Simulation summary

| Crystal | Symmetry | Theory | Energy of formation [eV/atom] | expt. |
|---|---|---|---|---|
| chalcopyrite silver gallium telluride | - | HSEsol | -0.37 | formation enthalpy = -140.2 kJ/mol |
| InAuTe2 | No. 122 | r²SCAN | -0.29 | - |
| AlRuCo2 | No. 225 | r²SCAN | -0.24 | - |
| BaP2 | P21/c | r2SCAN+rVV10 | -1.02 | - |
| cubic spinel zinc germanate | - | r²SCAN | -1.71 | - |
| orthorhombic-I zirconia | No. 61 | r2SCAN+rVV10 | -3.79 | ZrO2 (monoclinic, P21/c): formation enthalpy = -261.5 kcal/mol (298 K) |
| In2Ca2Se5 | No. 164 | r2SCAN+rVV10 | -1.39 | - |
| PbAs2O6 | No. 162 | r²SCAN | -1.39 | - |
| Sn2CaP2 | No. 194 | r2SCAN+rVV10 | -0.56 | - |
| Co9ZrHf2 | No. 166 | r²SCAN | -0.19 | - |
| Hf4CaSe8 | No. 166 | r²SCAN | -1.64 | - |
| La3SiN4F | Pnma | r²SCAN | -2.05 | - |
| ZnHf3N | No. 221 | r2SCAN+rVV10 | -0.83 | - |
| MoTl2NaF6 | No. 225 | r2SCAN+U | -2.56 | - |
| GaGd3O | No. 221 | r²SCAN | -1.48 | - |
| Cu2CaO4 | No. 88 | HSE | -1.24 | - |